{"formula": "gas-phase EI fragmentation CoI(CO)₂ + e⁻ → [Co(CO)₂]⁺ + I + 2e⁻", "xc": "PBE0-D3(BJ)//ωB97X-D3(BJ)", "remark": "not checked against measurements", "thermodynamic energy threshold E_thr at 0 K [eV]": 9.67}
{"formula": "gas-phase dissociative electron attachment e⁻ + ScMe2(OH) → ScMe(OH) + CH3⁻", "xc": "r2SCAN-D4//ωB97X-D3(BJ)", "remark": "not checked against measurements", "thermodynamic energy threshold E_thr at 0 K [eV]": 2.83}
{"formula": "the gas-phase dissociative ionization e⁻ + CFClBr2 → CFClBr⁺ + Br + 2 e⁻", "xc": "CCSD(T)//ωB97X-D3(BJ)", "thermodynamic energy threshold E_thr at 0 K [eV]": 10.61}
{"formula": "gas-phase dissociative ionization e⁻ + EtCOOH → CH2C(O)OH + CH3⁺ + 2 e⁻", "case": "parent molecule: propionic acid", "xc": "r2SCAN-D4//ωB97X-D3(BJ)", "thermodynamic energy threshold E_thr at 0 K [eV]": 13.45}